{"compound": "fluorinated alpha-phase Al₂O₃(11̄02) carrying 8.2 on-top F and 8.2 bridging F per nm²", "system": "etch step *AlF + *O + HF(g) + HF(g) → *AlF-F + *O-H + HF(g), where F is shared with Al (HF splitting its H-F bond over AlF and O, with a second HF as the proton's relay), at a site with one Al that starts bonded to O at 1.83, O at 1.85, O at 1.88, O at 1.94, O at 2.00 and F at 1.93 Å, 1.22 nm² cell", "method": "r2SCAN+rVV10", "remark": "the surface is metastable, as it has a lower form", "calculated gap of the thin slab with its surface states (before the step) [eV]": 6.23}
{"compound": "Si(100)-2×1 with each dimer capped by one NH₂ and one H and all NH₂ aligned along one side of the row", "system": "etch step (*Si)2(*SiH)Si(NH2) + HCl(g) → (*Si)(*SiH)SiCl(NH2) + *SiH (HCl breaking the Si-Si back bond), lateral cell size: 1.18 nm²", "method": "HSE06-D3(BJ)//r2SCAN+rVV10", "remark": "its k-points omit Γ, so the gap may be too wide", "calculated gap of the thin slab with its surface states (before the step) [eV]": 1.96, "highest occupied level of the slab (before the step, relative to vacuum) [eV]": -4.82, "lowest unoccupied level of the slab (before the step, relative to vacuum) [eV]": -2.86, "calculated gap of the thin slab with its surface states (after the step, with any gaseous product gone) [eV]": 2.09, "highest occupied level of the slab (after the step, with any gaseous product gone, relative to vacuum) [eV]": -4.95, "lowest unoccupied level of the slab (after the step, with any gaseous product gone, relative to vacuum) [eV]": -2.86}
{"compound": "H-covered Si₀.₅Ge₀.₅(100) surface (2×1, 1 H on each dimer atom)", "system": "etch step (*Ge)2(*SiH)Ge• + SF4(g) → (*Ge)2(*SiH)GeF + SF3(g) (the dangling bond taking F from SF4), lateral cell size: 1.22 nm²", "method": "r2SCAN+rVV10", "remark": "its k-points omit Γ, so the gap may be too wide; one random arrangement of the alloy", "calculated gap of the thin slab with its surface states (before the step) [eV]": 0.89, "calculated gap of the thin slab with its surface states (at the transition state) [eV]": 0.85}
{"compound": "OH-terminated α-cristobalite SiO₂(101) with 4.9 OH nm⁻² as single silanols", "system": "reaction In-O-H* + ZrCl4 → In-O-ZrCl3* + HCl (next cycle's ligand exchange; following O-H* + InMe3 → O-InMe2* + CH4 and then O-InMe2* + H2O → O-InMe(OH)* + CH4 and then O-InMe(OH)* + H2O → O-In(OH)2* + CH4; the grafted In is bonded to one O and one OH of the surface), computational cell spanning 1.63 nm^2", "method": "HSE06-D3(BJ)//r2SCAN+rVV10", "remark": "the starting surface has a lower form", "calculated gap of the thin slab with its surface states (before the step) [eV]": 6.17, "highest occupied level of the slab (before the step, relative to vacuum) [eV]": -8.52, "lowest unoccupied level of the slab (before the step, relative to vacuum) [eV]": -2.35, "calculated gap of the thin slab with its surface states (at the transition state) [eV]": 5.18, "calculated gap of the thin slab with its surface states (after the step, with any gaseous product gone) [eV]": 5.27, "highest occupied level of the slab (after the step, with any gaseous product gone, relative to vacuum) [eV]": -8.54}